| Crystal | Space group | Theory | Remark | Result |
|---|---|---|---|---|
| Co2Al9(101) grown on vanadium pentoxide (001) | - | r2SCAN+rVV10 | this method failed a lab check: work of separation | work of separation 2.96 J/m2 |
| amorphous SiO2/HfO2 gate stack with 50% Al–50% Be oxide dipole layer | - | r²SCAN | a learned potential made the glass | thickness gain 1.53 Å; energy per cation relative to the crystalline oxide 0.467 eV |
| copper(111) contact on ceria(111) | - | r2SCAN+rVV10 with HSE06 band edges | this method failed a lab check: a barrier's change between two metals on one substrate | ΦBn 0.764 eV; ΦBp 2.71 eV |
| Al0.1875Ga0.8125N–Al0.8125Ga0.1875N heterointerface, strained to Al0.8125Ga0.1875N (0001) | - | HSE06 with spin–orbit coupling | this method failed a lab check: barrier for holes | ΔEv (Al0.1875Ga0.8125N relative to Al0.8125Ga0.1875N) 0.568 eV |
| lithium bromide (110) grown on copper gallium sulfide (110) | - | r2SCAN+rVV10 | - | work of separation 0.654 J/m2; smallest cross-interface atomic separation 2.51 Å; interface dipole barrier -0.935 eV |
| lithium oxide (111) deposited on lanthanum gallate (110) | - | r2SCAN+rVV10 with HSE06 band edges | - | ΔEv (Li2O relative to LaGaO3) 1.67 eV; ΔEc (Li2O relative to LaGaO3) 2.84 eV |
| B18OsRe5ScTi14 | Amm2 | GGA-PBEsol | - | D_calc 8.28 g/cm3; formation energy with respect to competing phases 45 meV atom⁻¹; total DOS at the Fermi energy 0.34 per eV per atom |
| Fe5Co4Al | P4/nmm | r²SCAN | - | net magnetic moment μ 2.02 μB per atom |
| ruthenium dioxide (101) grown on aluminum arsenide (100) | - | r2SCAN+rVV10 | this method failed a lab check: work of separation | work of separation 2.24 J/m2 |
| dititanium carbide (100) contact on strontium sulfide (100) | - | r2SCAN+rVV10 with HSE06 band edges | this method failed a lab check: a barrier's change between two metals on one substrate | ΦBn 0.637 eV; ΦBp 2.78 eV |
| B2Co7Fe8 | P4/mbm | r²SCAN | - | site magnetic moment (max.) 3.01 μ_B; magnetisation μ0M 2.22 T; magnitude of the spin polarization at the Fermi level 30 %; energetic preference for ferromagnetism over the lowest-lying alternative ordering 174 meV per magnetic atom |
| barium zinc fluoride (010) deposited on copper indium diselenide (110) | - | r2SCAN+rVV10 with HSE06 band edges | - | ΔEv (BaZnF4 relative to CuInSe2) -4.39 eV; ΔEc (BaZnF4 relative to CuInSe2) 2.04 eV |